Computed values

Task: estimate the rev-vdW-DF2 result for the band of the O-H stretch of weakly hydrogen-bonded OH bonded to Al and Si (one mode per cell) at the reacting site before the step Al-O-H* + HfCl4 → Al-O-HfCl3* + HCl (earlier: AlMe3 monomer binds at O-H and loses Me as CH4, then H2O replaces the grafted group's Me with OH, releasing CH4 (twice)) on OH-terminated α-cristobalite SiO2(101) with 4.9 single Si-OH groups per nm² (1.6 nm² surface cell).
Answer: bond length averaged over the stretching bonds 0.989 Å